{"compound": "Li3TlRh2O6 (lithium thallium rhodium oxide)", "space_group": "C2/m", "method": "r2SCAN + spin-orbit coupling", "band gap Eg including spin-orbit coupling (r2SCAN) [eV]": 1.71}
{"compound": "cubic perovskite SrTiO3", "method": "r2SCAN + spin-orbit coupling", "band gap Eg including spin-orbit coupling (r2SCAN) [eV]": 2.24, "experiment": "band gap = 3.2 eV (bulk)"}
{"compound": "CuGaICl3", "space_group": "P1", "method": "r2SCAN + spin-orbit coupling", "band gap Eg including spin-orbit coupling (r2SCAN) [eV]": 2.37}
{"compound": "Na4Li5(BO3)3", "space_group": "C2/c", "method": "r2SCAN + spin-orbit coupling", "band gap Eg including spin-orbit coupling (r2SCAN) [eV]": 4.67}
{"compound": "Mg2CdO3", "space_group": "Cc", "method": "r2SCAN + spin-orbit coupling", "band gap Eg including spin-orbit coupling (r2SCAN) [eV]": 2.23}
{"compound": "KMgAs (potassium magnesium arsenide)", "space_group": "P4/nmm", "method": "r2SCAN + spin-orbit coupling", "band gap Eg including spin-orbit coupling (r2SCAN) [eV]": 1.78}
{"compound": "Ra(IO3)2", "space_group": "C2/c", "method": "r2SCAN + spin-orbit coupling", "band gap Eg including spin-orbit coupling (r2SCAN) [eV]": 4.14}
{"compound": "Cs2Si(OH)6", "space_group": "R-3", "method": "r2SCAN + spin-orbit coupling", "band gap Eg including spin-orbit coupling (r2SCAN) [eV]": 4.95}
{"compound": "GaF3·3H2O", "space_group": "R3m", "method": "r2SCAN + spin-orbit coupling", "band gap Eg including spin-orbit coupling (r2SCAN) [eV]": 6.35}
{"compound": "monoclinic Rb2MoO4", "method": "r2SCAN + spin-orbit coupling", "band gap Eg including spin-orbit coupling (r2SCAN) [eV]": 4.89}
{"compound": "LiAuCl4 (lithium gold chloride)", "space_group": "C2/c", "method": "r2SCAN + spin-orbit coupling", "band gap Eg including spin-orbit coupling (r2SCAN) [eV]": 2.05}
{"compound": "BiCuO2 (bismuth copper oxide)", "space_group": "P2_1/m", "method": "r2SCAN + spin-orbit coupling", "band gap Eg including spin-orbit coupling (r2SCAN) [eV]": 0.94}
{"compound": "C8H9N3", "space_group": "P2_1/c", "method": "r2SCAN + spin-orbit coupling", "band gap Eg including spin-orbit coupling (r2SCAN) [eV]": 3.05}
{"compound": "PbHgS2 (lead mercury sulfide)", "space_group": "R-3m", "method": "r2SCAN + spin-orbit coupling", "band gap Eg including spin-orbit coupling (r2SCAN) [eV]": 1.55}
{"compound": "CuBSeS", "space_group": "I2_12_12_1", "method": "r2SCAN + spin-orbit coupling", "band gap Eg including spin-orbit coupling (r2SCAN) [eV]": 1.81}
{"compound": "Y2ZnSe4 (yttrium zinc selenide)", "space_group": "Fd-3m", "method": "r2SCAN + spin-orbit coupling", "band gap Eg including spin-orbit coupling (r2SCAN) [eV]": 0.51}